Calculated properties

Calculations on the aqueous cleavage of the In-As bond of In(OH)2(H2O)-AsH2 (a cluster model of InAs) by OH⁻ (4 further explicit waters, etchant at 1 mol/L, hydrolysis) with r2SCAN-D4/SMD//B3LYP-D4 (remark: this method missed its lab check; the metal has fewer neighbors than in many solids, so may react far more easily than its film; the metal may hold too few waters; ωB97M-V's barriers on metals are below measured ones) yield a Gibbs energy of activation at 25 °C taken as the largest increase from the reactants or any preceding minimum of 102.2 kJ/mol and a log₁₀(k_TST/s⁻¹) per bond (25 °C, [etchant] = 1 M) of -5.1.